First-principles data

According to MEAM (force field), Fe3Al (Fm-3m) has a volume per atom of 11.9 Å3/atom.
According to DFT (LDA), tetragonal AlSc₆Sn (No. 123) has a calculated bandgap of 0.00 eV.
According to rev-vdW-DF2, hexagonal GaHgSSe (No. 186) has a formation energy of -0.24 eV per atom.
At the DFT-PBEsol level, orthorhombic MoRh₅ (No. 65) shows a N(E) within ~0.2 eV of EF of 0.812 states/eV per atom, an arithmetic mean of the Voigt and Reuss shear moduli of 168.1 GPa, a polycrystalline Young's modulus (Hill) of 423.9 GPa, an isotropic Poisson ratio (VRH) of 0.261, a longitudinal sound speed in the polycrystalline material of 6.499 km/s and a transverse wave speed cT in a polycrystalline solid of 3.698 km/s.